Simulation summary

With PBEsol, we obtain for tetragonal LuAlN2 [P4/mmm] an elastic constant C33 of 419.1 GPa and an elastic constant C44 of 172.4 GPa. With PBEsol, we obtain for monoclinic CoTa2O6 [C2/m] (-2.4% (001) biaxial strain) a magnetization M of 0.3 μ_B/atom. With LDA, we obtain for tetragonal LaLiGa3 [I-4m2] a D_calc of 6.284 g cm⁻³, an avg. NN distance rNN of 2.643 angstrom, an a-axis lattice constant of 4.207 angstrom, a unit cell dimension c of 10.60 angstrom and an average nearest-neighbor distance at the 4-coordinate Li site of 2.538 angstrom. Calculations on rhombohedral ordered Ta1.5Nb1.5Pb [R32] (-1.2% (0001) biaxial strain) with PBEsol yield an average DOS within approximately ±0.2 eV of the Fermi level of 1.277 states/eV per atom. Calculations on corundum-type In2O3 (+1% (0001) biaxial strain) with HSE06@PBE yield a theoretical electronic band gap of 2.6 eV. When unstrained In2O3 (corundum type, R-3c) is measured, the band gap is 3.0 eV (approximate). With PBE, we obtain for orthorhombic YSc6InN8 [Pmm2] (+0.75% (001) biaxial strain) a directional harmonic mean hole mass ⟨1/mh*⟩⁻¹ of 0.399 m_e, an elastic strain energy of 1.656 meV/atom and a half-trace of the in-plane stress tensor (compression negative) of 3.079 GPa. Calculations on monoclinic W2MoSi6 [C2/m] (+0.75% strain applied along the [100] axis) with PBEsol yield a volume of 13 A^3/atom. Calculations on Y2InHf2N5 [R-3m] with PBE yield a D_calc of 8.268 g cm⁻³, an avg. NN distance rNN of 2.350 angstrom, an a-axis lattice constant of 3.346 angstrom, a unit cell dimension c of 44.72 angstrom and an average nearest-neighbor distance at the 6-coordinate Y site of 2.403 angstrom. With revPBE, we obtain for trigonal HfNb2CN2 [P-3m1] an average DOS within approximately ±0.2 eV of the Fermi level of 0.362 states/eV per atom. With HSE06@PBE, we obtain for CsRbCd2F6 [Fm-3m] (+2% uniaxial strain along [111]) a theoretical electronic band gap of 5.1 eV. With rev-vdW-DF2, we obtain for Sn2AsF [Pmn21] (at 0.5 GPa) (remark: doubtful: the gap is so narrow that the bands may be inverted) a directional harmonic mean hole mass ⟨1/mh*⟩⁻¹ of 0.389 m_e. Calculations on HfNbN2 [P4/mmm] (on the lattice of HfZrN2) with PBE (remark: doubtful) yield an average band velocity magnitude at EF of 7.856 10⁵ m/s. Calculations on trigonal GeSi5C6 [P3m1] (-3% strain applied along the [11-20] axis) with LDA yield a volume of 10 A^3/atom. Calculations on TiO2 [P42/nmc] with PBEsol yield a D_calc of 4.572 g cm⁻³, an avg. NN distance rNN of 1.891 angstrom, an a-axis lattice constant of 3.366 angstrom, a unit cell dimension c of 5.120 angstrom and an average nearest-neighbor distance at the 4-coordinate Ti site of 1.891 angstrom. Experiment gives TiO2 (rutile, P42/mnm) a density of 4.26 g/cm³ (white pigment). With RPBE, we obtain for monoclinic HfSSe [C2/m] (remark: doubtful) a me* of 0.44 m_e. Calculations on orthorhombic MnAsO4F [Pnma] with r²SCAN yield a magnetization M of 0.4 μ_B/atom.